Simulation summary

Crystal & Space group & Theory & Bulk modulus [GPa] \\
\hline
trigonal Fe-Pt-Pd compound Fe9PtPd2 & P-3m1 & DFT (PBEsol) & 198 \\
monoclinic Cu-Au-Ag compound Cu3AuAg6 & C2 & MACE-MPA-0 (machine-learned potential) & 96 \\
rhombohedral barium strontium oxide (BaSr3O3) & R3m & r2SCAN meta-GGA & 41 \\
monoclinic WMo2S4Te2 & Cm & PET-OMat-S+D3(BJ) (machine-learned potential) & 60 \\
trigonal Li2TeCl6 & P-31m & rVV10 & 18 \\
Ba4Cd2AsP3 & Cm & PET-OMat-S (machine-learned potential) & 39 \\
triclinic indium selenide (InSe3) & P1 & rVV10 & 22 \\
Mg3La4Y & P4/mmm & DFT (PBEsol) & 36 \\
orthorhombic platinum palladium germanide (PtPdGe2) & Pmn21 & DFT (PBEsol) & 155 \\
Mg6Si2N & Fm-3m & DFT (PBEsol) & 66 \\
Pd3Cu2 & I4/mmm & EAM (force field) & 158 \\
V2WFe & Fm-3m & DFT (PBEsol) & 256 \\
rhombohedral In4Al2P3Sb3 & R3 & PET-OMAD-S (machine-learned potential) & 54 \\
monoclinic Pb5SnSe4S2 & P2/m & PET-OMat-S (machine-learned potential) & 48 \\
tetragonal silver copper antimonide (AgCuSb) & I4/mmm & MACE-MPA-0 (machine-learned potential) & 64 \\
orthorhombic palladium phosphide (Pd2P) & Cmc21 & DFT (PBEsol) & 166 \\